First-principles data

When the second saddle point on the pathway for aqueous-phase Si–N cleavage by H3PO4 in a Si(NH2)2(OH)–N(SiH3)2 cluster representing silicon nitride (3 further explicit waters, etchant at 1 mol/L, associative path; at this point: H transfer) is calculated with ωB97M-V/SMD//B3LYP-D4, the Si-N WBO (bond to leaving group) is 0.56, the charge of the central Si in Knizia's intrinsic atomic orbital scheme is 1.75 e and the net atomic charge of the leaving N from IAO population analysis is -1.22 e. When the fourth transition state in the aqueous cleavage of the Si-N bond of SiF3-NHSiH3 (a cluster model of silicon nitride) by NH2O⁻ (3 further explicit waters, etchant at 1 mol/L, associative path; at this point: H transfer) is calculated with ωB97M-V/SMD//B3LYP-D4, the Si-N WBO (bond to leaving group) is 0.65, the charge of the central Si in Knizia's intrinsic atomic orbital scheme is 1.89 e and the net atomic charge of the leaving N from IAO population analysis is -1.20 e. We ran ωB97M-V/SMD//B3LYP-D4 on the first transition state in the aqueous cleavage of the Si-N bond of Si(OH)3-NHSi(CH3)3 (a cluster model of SiCN) by HF2⁻ (3 further explicit waters, etchant at 1 mol/L, associative path; at this point: Si-F forms) and found that its Si-N WBO (bond to leaving group) is 0.56, its charge of the central Si in Knizia's intrinsic atomic orbital scheme is 1.89 e, its net atomic charge of the leaving N from IAO population analysis is -0.96 e and its WBI(Si–F, forming) is 0.20. When the 2nd Si-N scission intermediate (Si nitride model cluster: Si(OH)3-NH2, etching species: NH2O⁻, solvent: water) (3 further explicit waters, etchant at 1 mol/L, associative path; at this point: adduct) is calculated with ωB97M-V/SMD//B3LYP-D4, the Si-N WBO (bond to leaving group) is 0.40, the charge of the central Si in Knizia's intrinsic atomic orbital scheme is 1.85 e and the net atomic charge of the leaving N from IAO population analysis is -0.77 e. We ran ωB97M-V/SMD//B3LYP-D4 on the first intermediate of aqueous Si-N bond cleavage by H2O, assisted by H3PO4, in Si(NH2)3-NHSiF3 (silicon nitride cluster model) (3 further explicit waters, etchant at 1 mol/L, associative path; at this point: adduct) and found that its Si-N WBO (bond to leaving group) is 0.72, its charge of the central Si in Knizia's intrinsic atomic orbital scheme is 1.73 e, its net atomic charge of the leaving N from IAO population analysis is -1.21 e and its Wiberg bond order of the new Si–O bond is 0.40. When the third transition state in the aqueous cleavage of the Si-N bond of Si(NH2)2F-NHSiH3 (a cluster model of silicon nitride) by OH⁻ (2 further explicit waters, etchant at 1 mol/L, associative path; at this point: Si-N breaks and H transfer) is calculated with ωB97M-V/SMD//B3LYP-D4, the Si-N WBO (bond to leaving group) is 0.21, the charge of the central Si in Knizia's intrinsic atomic orbital scheme is 1.82 e and the net atomic charge of the leaving N from IAO population analysis is -0.97 e. We ran ωB97M-V/SMD//B3LYP-D4 on the third transition state in the aqueous cleavage of the Si-N bond of Si(NH2)3-N(SiH3)2 (a cluster model of silicon nitride) by two HF (3 further explicit waters, etchant at 1 mol/L, its parts already together, associative path; at this point: Si-F forms) and found that its Si-N WBO (bond to leaving group) is 0.67, its charge of the central Si in Knizia's intrinsic atomic orbital scheme is 1.77 e, its net atomic charge of the leaving N from IAO population analysis is -1.33 e and its WBI(Si–F, forming) is 0.14. When the second transition state in the aqueous cleavage of the Si-N bond of Si(NH2)3-NHSiF3 (a cluster model of silicon nitride) by water (3 further explicit waters, in pure water, associative path; at this point: 2 H transfers) is calculated with ωB97M-V/SMD//B3LYP-D4, the Si-N WBO (bond to leaving group) is 0.64, the charge of the central Si in Knizia's intrinsic atomic orbital scheme is 1.72 e and the net atomic charge of the leaving N from IAO population analysis is -1.25 e.